Computed values

PBEsol on HSE06 geometries run on β-carborundum, (B_Si + B_C) complex, 3C polytype, charge -1, spin 1/2, about C3v symmetry, nucleus: Si with 3 C at 1.89 to 1.92 Å and 1 B at 1.93 Å, 1.93 Å from the atom with the most spin, mean of 3 alike finished: net spin on the atom (in its Voronoi cell) = 0.013 electrons
PBEsol on HSE06 geometries run on HfO2 (space group Pca21), Sr on Hf's site, charge -1, spin 1/2, about C1 symmetry, nucleus: Hf with 7 O at 2.04 to 2.25 Å, 3.11 Å from the atom with the most spin (remark: this charge is never the stable one; the electron may be partly the host's own) finished: net spin on the atom (in its Voronoi cell) = -0.004 electrons